First-principles data

[r2SCAN with a full core hole] amorphous InGaZnO4 (cooled at 3 K/ps), O atom (neighbours Ga at 1.79 Å (which has 3 O), In at 2.14 Å (5 O), In at 2.25 Å (6 O); 1.99 Å from the defect) at an O vacancy (charge +2; the missing O was bonded to 1 In and 2 Ga; nearest metals Ga at 2.2 Å, In at 2.5 Å, Ga at 2.7 Å, Ga at 3.2 Å and In at 3.7 Å), 1 eV broadening, energy scale calibrated to ZnO's measured peak (remark: such values missed their lab check; a learned potential made the glass; includes a lasting rearrangement of the glass): onset of the O K-edge absorption (where the cross-section reaches 0.25 Mb) = 531.46 eV, centroid of the O K-edge absorption (over 528 to 548 eV) = 538.14 eV, peak energy of the O K-edge absorption (1st of 3 peaks) = 533.1 eV, peak energy of the O K-edge absorption (2nd of 3 peaks) = 538.0 eV, peak energy of the O K-edge absorption (3rd of 3 peaks) = 544.9 eV